Calculated properties

ωB97M-V//PBE0-D3(BJ) gives the gas-phase reaction La(iPr-amd)3 + H2O → La(OH)(iPr-amd)2 + HiPr-amd (iPr-amd: N,N'-diisopropylacetamidinato) (remark: not checked against measurements) a Gibbs energy of reaction at 298 K and 1 bar of 4 kJ/mol, a Gibbs energy of reaction at 500 K and 1 bar of -13 kJ/mol and a Gibbs energy of reaction at 700 K and 1 bar of -30 kJ/mol.